Computed values

DFT-r2SCAN gives FeNi2 (C2/m, No. 12) a mean net atomic charge of Fe from Bader analysis of 0.35 e and a mean net atomic charge of Ni from Bader analysis of -0.17 e.